Simulation summary

Q: What does DFT-r2SCAN give for Al-site Si with added H close to the a-Al₂O₃/a-InGaZnO₄ interface (in the amorphous Al₂O₃, 0.9 Å away from interface 1) (remark: one site in one model; the passivant doesn't stay bonded at the defect; not checked against measurements)?
A: The Eb(H) at EF = EV of a-InGaZnO₄ (vs. free H atom, Eb > 0 means bound) is 4.69 eV, the binding energy of H relative to a free H atom (positive if bound), Fermi level at midgap of amorphous InGaZnO₄ is 3.93 eV and the energy released on binding a free H atom, with the Fermi level at the conduction-band minimum of amorphous InGaZnO₄ is 3.18 eV.

Q: What does DFT-HSE06 give for C-site B complexed with H in the vicinity of the interface between SiO₂ and basal-plane 4H-SiC (6.4 Å from the SiO₂/4H-SiC(0001) Si-face interface (interface 1), on the 4H-SiC side) (remark: one site in one model; the passivant doesn't stay bonded at the defect; not checked against measurements)?
A: The energy gain on capture of a neutral H atom from vacuum (Fermi level at the 4H-SiC conduction-band minimum, positive if exothermic) is 0.85 eV.

Task: estimate the HISS result for As on Ga's site with added H near the interface of Al2O3 on cation-terminated In0.5Ga0.5As(001) (0.6 Å into the In0.5Ga0.5As from interface 1, the upper cation-terminated (001) face of In0.5Ga0.5As against Al2O3) (remark: one site in one model; the passivant doesn't stay bonded at the defect; includes a wider rearrangement of the stack; not checked against measurements).
Answer: binding energy of H relative to a free H atom (positive if bound), charge state +1 before and after binding 2.75 eV, energy cost of removing the bound H as a free atom with EF at mid-gap of In₀.₅Ga₀.₅As 2.45 eV and H binding energy Eb (free-atom reference, positive if bound, EF at the In₀.₅Ga₀.₅As CBM) 2.36 eV

Q: What does DFT-HSE06 give for V_Ga decorated with H near the a-HfO₂/a-InGa₃Zn₂O₈ interface (in the amorphous InGa₃Zn₂O₈, 3.0 Å away from interface 1) (remark: one site in one model; the defect moves or rebonds away from this site; includes a wider rearrangement of the stack; the passivant doesn't stay bonded at the defect; not checked against measurements)?
A: The binding energy of H relative to a free H atom (positive if bound), charge state +3 before and after binding is 5.11 eV.

Task: estimate the HISS result for an As vacancy with added H near the interface of Al2O3 on In-terminated InAs(001) (2.0 Å into the InAs from interface 1, the upper cation-terminated (001) face of InAs against Al2O3) (remark: one site in one model; includes a wider rearrangement of the stack; the defect moves or rebonds away from this site; its depth differs with its charge; not checked against measurements).
Answer: binding energy of H relative to a free H atom (positive if bound), charge state +2 before and after binding 1.73 eV, binding energy of H relative to a free H atom (positive if bound), charge state 0 before and after binding 1.87 eV, binding energy of H relative to a free H atom (positive if bound), charge state -1 before and after binding 1.99 eV, binding energy relative to an isolated H atom (positive if bound) with the Fermi level at the valence band maximum of InAs 1.19 eV and energy cost of removing the bound H as a free atom with EF at mid-gap of InAs 1.47 eV

Q: What does DFT-HSE06 give for an interfacial N dangling bond backed by two Si and one Al, with H added, in Si₃N₄ on the polar faces of Al₀.₂₅Ga₀.₇₅N (1.1 Å into a-Si₃N₄ from interface 1, where Si₃N₄ meets the metal-polar (0001) face of Al₀.₂₅Ga₀.₇₅N) (remark: one site in one model; the carrier is trapped on other atoms nearby; a lower structure may be missing; not checked against measurements)?
A: The binding energy of H relative to a free H atom (positive if bound), charge state 0 before and after binding is 4.38 eV and the binding energy relative to an isolated H atom (positive if bound) with the Fermi level at the valence band maximum of Al₀.₂₅Ga₀.₇₅N is 4.38 eV.

Q: What does DFT-r2SCAN give for H at an O vacancy near the interface of SiO₂ with Si-strained Si₀.₇₅Ge₀.₂₅(001) (in the amorphous SiO₂, 5.6 Å away from interface 1) (remark: one site in one model; not checked against measurements)?
A: The binding energy of H relative to a free H atom (positive if bound), charge state 0 before and after binding is 1.81 eV, the binding energy relative to an isolated H atom (positive if bound) with the Fermi level at the valence band maximum of Si₀.₇₅Ge₀.₂₅ is 1.99 eV, the energy cost of removing the bound H as a free atom with EF at mid-gap of Si₀.₇₅Ge₀.₂₅ is 1.81 eV and the H binding energy Eb (free-atom reference, positive if bound, EF at the Si₀.₇₅Ge₀.₂₅ CBM) is 1.81 eV.

Q: What does HISS give for O on N's site with added H near the interface of Si3N4 on the polar faces of GaN (distance from interface 1 1.4 Å, within GaN, (0001) Ga-face in contact with Si₃N₄) (remark: one site in one model; not checked against measurements)?
A: The H binding energy Eb (free-atom reference, positive if bound, EF at the GaN CBM) is 2.68 eV.

Task: estimate the HISS result for N on O's site with added H near the interface of amorphous Al2O3 on amorphous InGaZn4O7 (6.4 Å into the amorphous InGaZn4O7 from interface 1) (remark: one site in one model; a nearby site is lower; a lower state of another sort isn't counted; includes a wider rearrangement of the stack; an unsure charge correction; not checked against measurements).
Answer: Eb(H) at EF = EV of a-InGaZn₄O₇ (vs. free H atom, Eb > 0 means bound) 5.58 eV

Task: estimate the DFT-r2SCAN result for V_O + H near the interface of a-ZrO₂ on a-Al₂O₃ (in the amorphous Al₂O₃, 5.2 Å away from interface 1) (remark: one site in one model; a nearby site is lower; a lower state of another sort isn't counted; a lower structure may be missing; the passivant doesn't stay bonded at the defect; not checked against measurements).
Answer: binding energy of H relative to a free H atom (positive if bound), charge state +2 before and after binding 2.11 eV

Task: estimate the DFT-HSE06 result for O-site N with added H close to the a-SiO₂/a-InGaZnO₄ interface (in the amorphous InGaZnO₄, 3.0 Å away from interface 1) (remark: one site in one model; includes a wider rearrangement of the stack; an unsure charge correction; its depth differs with its charge; the passivant doesn't stay bonded at the defect; not checked against measurements).
Answer: binding energy of H relative to a free H atom (positive if bound), charge state +3 before and after binding 2.76 eV

Task: estimate the DFT-HSE06 result for a near-interface V_O–H complex for Al-doped HfO₂/SiO₂ on Si(001) (0.5 Å into the amorphous SiO2 from interface 2, the first interface of SiO2 with HfO2) (remark: one site in one model; not checked against measurements).
Answer: binding energy of H relative to a free H atom (positive if bound), charge state 0 before and after binding 0.78 eV